First-principles data

Al2SiS (I-42d) (at 300 K) was studied in r²SCAN, where its κL,a equals 24 W/(m K), its phonon thermal conductivity along b equals 24 W/(m K) and its phonon thermal conductivity parallel to c equals 24 W/(m K).
Within r²SCAN+U, yttrium iron tungsten oxide (YFeW2O8) (P-1) (at 600 K) is found to have a phonon thermal conductivity (κph) of 1.7 W/(m K), a phonon thermal conductivity of the isotopically pure crystal of 1.7 W/(m K), a κ_lat (grain size 100 nm) of 1.6 W/(m K), a lattice component of thermal diffusivity of 0.54 mm²/s, an isochoric heat capacity per unit volume of 3.17 MJ/(m³ K) and a heat-capacity-weighted relative anharmonic linewidth (% of phonon frequency) of 5.2.
PdP2O7 (P21/c) (at 600 K) was studied in r²SCAN, where its κL,a equals 3.1 W/(m K), its phonon thermal conductivity along b equals 2.9 W/(m K) and its phonon thermal conductivity parallel to c equals 4.1 W/(m K).
Within r²SCAN, Gd3NbO7 (C2221) (at 300 K) is found to have a κL,a of 1.6 W/(m K), a phonon thermal conductivity along b of 2.0 W/(m K) and a phonon thermal conductivity parallel to c of 3.0 W/(m K).